{"formula": "Zn2Sn2As3N", "sg": "C2, no. 5", "xc": "HSE06", "computed least direct gap [eV]": 0.27}
{"formula": "CuZn2GaTe4", "sg": "I-42m, no. 121", "case": "temperature: 900, carriers: holes, doping: 19", "xc": "r2SCAN", "longitudinal modulus, as AMSET was given it [GPa]": 88}
{"formula": "Mo3B4", "sg": "Immm, no. 71", "xc": "r2SCAN", "phonon-limited resistivity at 300 K along the best direction in r2SCAN [μΩ cm]": 20.36, "ratio of the highest to the lowest resistivity by direction in r2SCAN": 1.46, "phonon-limited resistivity at 77 K by Ziman's formula in r2SCAN [μΩ cm]": 2.65, "rise of the phonon-limited resistivity with temperature at 300 K in r2SCAN [% per K]": 0.405, "Drude lifetime of the electrons at 300 K in r2SCAN [fs]": 5.5, "plasma energy in r2SCAN [eV]": 6.15}
{"formula": "Sc4Sb3Se", "sg": "Cmmm", "xc": "the Boltzmann equation for a metal (r2SCAN, scaled by Ziman's formula, with PBEsol's spin-orbit correction)", "phonon-limited resistivity at 77 K by Ziman's formula [μΩ cm]": 3.07}
{"formula": "rock-salt tantalum carbide", "xc": "linear response in r2SCAN", "electron-phonon coupling λ in r2SCAN": 0.96, "experimental value": "electron–phonon coupling constant = 0.62"}
{"formula": "NaFe4Sb12", "sg": "Im-3, no. 204", "xc": "r2SCAN", "formation energy [eV/atom]": -0.02}
{"formula": "Li2SrMg2", "sg": "R-3m", "xc": "r2SCAN", "bulk modulus [GPa]": 21}
{"formula": "CaNbO3", "sg": "Pnma", "case": "(120) surface", "xc": "PBEsol", "work function [eV]": 2.93}
{"formula": "Ti3SnN", "sg": "Cmcm", "case": "(010) surface", "xc": "r2SCAN", "surface energy [J/m2]": 1.71}
{"formula": "Na2SiOS2", "sg": "Cmc21", "xc": "HSE06+D3", "formation energy [eV/atom]": -1.66}
{"formula": "CaNi5", "sg": "P6/mmm, no. 191", "xc": "r2SCAN+rVV10, from the optical spectrum", "plasma energy of the free electrons [eV]": 4.50}
{"formula": "Sr3Rh2Sb2", "sg": "Pbcm, no. 57", "xc": "r2SCAN", "magnetic moment [μB/atom]": 0.00}
{"formula": "Cd2MnTe3", "sg": "P3m1, no. 156", "xc": "HSE06", "computed least direct gap [eV]": 1.94}
{"formula": "Hf2CuGe4(131) slab", "sg": "Cmcm, no. 63", "xc": "LDA", "surface energy [J/m2]": 1.74}
{"formula": "NiPd2Sn4", "sg": "R-3m, no. 166", "xc": "r2SCAN", "product of λ and the phonons' mean square energy [meV²]": 58, "logarithmic mean energy of the phonons that couple in r2SCAN [meV]": 10.7}
{"formula": "SrBi2Te4", "sg": "R-3m", "xc": "r2SCAN+rVV10", "lowest optical vibration [cm⁻¹]": 27, "highest vibration at Γ, with the longitudinal shift [cm⁻¹]": 169}